the gas-phase dissociative ionization e⁻ + NiCl2(NHMe2) → NiCl(NHMe2) + Cl⁺ + 2 e⁻ was studied in ωB97M-V//ωB97X-D3(BJ) (remark: not checked against measurements), where its thermochemical onset at 0 K equals 16.35 eV.
the HfO + F⁺ + 2e⁻ channel in the electron ionization of gas-phase HfOF was studied in PBE0-D3(BJ)//ωB97X-D3(BJ) (remark: not checked against measurements), where its thermochemical onset at 0 K equals 23.31 eV.
the gas-phase ion-pair formation e⁻ + AuMe(CNMe) → Au(CNMe)⁺ + CH3⁻ + e⁻ (CNMe: methyl isocyanide) was studied in r²SCAN-D4//ωB97X-D3(BJ) (remark: not checked against measurements), where its thermochemical onset at 0 K equals 10.03 eV.
Within ωB97M-V//ωB97X-D3(BJ), the gas-phase dissociative electron attachment e⁻ + Rh(allyl)(CO)3 → Rh(allyl)(CO)2⁻ + CO (remark: not checked against measurements) is found to have a thermochemical onset at 0 K of 0.03 eV.
Within ωB97M-V//ωB97X-D3(BJ), the gas-phase dissociative electron attachment e⁻ + BEtCl2 → BCl2 + C2H5⁻ (remark: not checked against measurements) is found to have a thermochemical onset at 0 K of 4.71 eV.
Within ωB97M-V//ωB97X-D3(BJ), the gas-phase dissociative ionization e⁻ + iPrCpH → iPrCp + H⁺ + 2 e⁻ (parent molecule: 1-isopropylcyclopentadiene) is found to have a thermochemical onset at 0 K of 16.84 eV.
the gas-phase dissociative electron attachment e⁻ + AuMe(NH3) → AuMe⁻ + NH3 was studied in PBE0-D3(BJ)//ωB97X-D3(BJ) (remark: not checked against measurements), where its thermochemical onset at 0 K equals 0.64 eV.
Within CCSD(T)//ωB97X-D3(BJ), the gas-phase dissociative electron attachment e⁻ + MoH2Cl4 → MoHCl4 + H⁻ (remark: not checked against measurements; some of this molecule's thresholds have a large triples correction; the neutral has a lower form) is found to have a thermochemical onset at 0 K of 0.86 eV.
the gas-phase dissociative ionization e⁻ + GaMe2Br → GaMe2 + Br⁺ + 2 e⁻ was studied in ωB97M-V//ωB97X-D3(BJ) (remark: not checked against measurements), where its thermochemical onset at 0 K equals 15.76 eV.
Within ωB97M-V//ωB97X-D3(BJ), the gas-phase ion-pair formation e⁻ + GaH3(NHMe2) → GaH2(NHMe2)⁺ + H⁻ + e⁻ (remark: not checked against measurements) is found to have a thermochemical onset at 0 K of 8.14 eV.
Within B2GP-PLYP-D3(BJ)//ωB97X-D3(BJ), the dissociative attachment of a free electron to NbF2Cl3 (gas phase, products NbFCl3⁻ and F) (remark: not checked against measurements) is found to have a thermochemical onset at 0 K of 2.53 eV.
Within PBE0-D3(BJ)//ωB97X-D3(BJ), e + Ni(CO)(N2) → N2 + Ni(CO)+ + 2e (dissociative ionization, gas phase) (remark: not checked against measurements) is found to have a thermochemical onset at 0 K of 8.54 eV.